First-principles data

Q: What does LAK on r2SCAN geometries give for an H atom (neighbours Ga at 1.58 Å (which has 4 O), Zn at 2.01 Å (4 O); nearest O at 2.41 and 2.49 Å) at interstitial H (charge -1; as H on metal; nearest metals Ga at 1.6 Å, Zn at 2.0 Å, Zn at 2.4 Å, Ga at 3.1 Å and Zn at 3.1 Å) in amorphous InGaZnO4 (cooled at 3 K/ps) (remark: such values missed their lab check, which had only other elements; a learned potential made the glass; usually not the lowest form at this charge)?
A: The ²H C_Q is 0.081 MHz and the ηQ is 0.12.